DFT results

Formula & Space group & Method & Polycrystalline longitudinal elastic wave velocity v$_l$ [km s⁻¹] & Speed of sound (shear waves, polycrystal) [km s⁻¹] & θ$_D$ from the mean sound velocity [K] \\
\hline
BiLa$_6$Se$_8$ & No. 225 & PET-OMat-S (machine-learned potential) & 3.770 & 2.103 & 224.3 \\